[r2SCAN on HSE06 geometries] alpha-Al2O3 (R-3c), F on O's site next to Zn on Al's site, charge -1, spin 1/2, about C1 symmetry, nucleus: Zn with 3 O at 1.93 to 2.24 Å and 1 F at 2.06 Å, part of the defect and with the most spin (remark: this charge is never the stable one; the isotropic part lacks core polarization): ⁶⁷Zn Fermi contact parameter a = 476 MHz, b(⁶⁷Zn) (hyperfine convention A∥ = a + 2b) = 7.27 MHz
[optB88-vdW//rev-vdW-DF2] reaction AlI₂* + NiCl₂* → AlClI₂* + NiCl* on the Al-terminated Ni₂Al₃(101̄1) surface (remark: the same calculation in rev-vdW-DF2 missed its lab check; close to its periodic image, so may depend on the cell's size; the barrier may be far too high, as the top wasn't joined to the reactant; no saddle, as the path falls straight to the products): barrier along the proposed path, relative to the separately adsorbed reactants = 0.53 eV